Q: What does HSE06+D3(BJ) give for Al substituting for Sn in Hf2SnS3Se3 [P3m1] (1 in 4) (remark: doubtful: it includes the strain energy of another functional's geometry)?
A: The substitution energy is -0.4 eV.